DFT results

Task: estimate the HSE06+D3(BJ) result for Ta6Te3S (Amm2) (6 GPa).
Answer: calculated energy band gap 0.0 eV

Q: What does HSE06 give for Mg4SSe2Te (I-42m)?
A: The calculated energy band gap is 3.4 eV.

Q: What does HSE06@PBE give for a 2D form of Ga2InTeSe2 (+2% in-plane uniaxial strain perpendicular to the shortest lattice vector)?
A: The calculated energy band gap is 1.8 eV.

Q: What does HISS give for InFeF6 (R-3m) (remark: not the ground state; doubtful)?
A: The calculated energy band gap is 3.8 eV.

Task: estimate the PBEsol result for RuGaF6 (R-3).
Answer: calculated energy band gap 0.0 eV

Task: estimate the r²SCAN result for Cs2Ag2NiPdSe4 (Pmm2) (remark: doubtful: the gap is so narrow that the bands may be crossed or inverted).
Answer: calculated energy band gap 0.0 eV

Q: What does r²SCAN give for Cr2V2C3 (C2/m)?
A: The calculated energy band gap is 0.0 eV.

Task: estimate the r²SCAN result for Ni2ZrSb2 (I4/mmm).
Answer: calculated energy band gap 0.0 eV